Calculated properties

| Formula | Space group | Theory | Calculated bandgap energy [eV] |
|---|---|---|---|
| orthorhombic CaHfO3 | Pnma | HSE06 | 6.15 |
| trigonal Mg3ZnTe4 (magnesium zinc telluride) | P3m1 | r²SCAN+rVV10 | 0.81 |
| Ta3Nb5GaGe7As8 | Pm | r2SCAN | 0.00 |
| BeGeAs2 | Pca21 | HSE06 | 1.26 |
| CdAl2SeS3 | Pnma | HSE06+D3 | 2.99 |
| CdSiN2 | Pna21 | DD-r²SCANH with spin-orbit coupling | 3.33 |
| trigonal La4O4TeS | P-3m1 | HSE06 | 2.02 |
| La2BeGeO6 | R-3 | HSE06 | 5.27 |